vdW-DF-cx run on Be2CdSSe2 (Cmc2_1) finished: calculated band gap = 2.59 eV